At the PBE0-D3(BJ) on r2SCAN+rVV10 geometries level, one Ne atom in TiSi₂O₆ glass (at one cell's bottleneck, in a ring of 2 Ti, 4 Si and 6 O atoms, centred 1.91 Å from the nearest atom of the undisturbed glass, closest contact Ne to O 2.45 Å) (remark: not checked against measurements; a learned potential made the glass; counted from a lower form of the glass) shows an activation energy for diffusion, from the most stable site to the top of the easiest path through the glass of 0.59 eV.